Computed values

Q: What does r2SCAN+rVV10 give for La,Mo-codoped polar orthorhombic Hf0.5Zr0.5O2 (Pca2₁) with 12.5% La and 6.25% Mo on the cation sites (zero pressure, single Hf13Zr13La4Mo2O64 SQS realization, lowest switching path found with all atoms free to move independently, 32 f.u.)?
A: The saddle-point volume per cation site is 35.45 Å³ and the computed E_gap (at the transition state) is 2.20 eV.